## Sc6InN7 in C2/m
DFT-PBE results
remark: doubtful: it includes the strain energy of another functional's geometry
energy of formation: -1.80 eV/atom

## In2SnV3O8 in Cc
PBE+U results
energy of formation: -2.02 eV/atom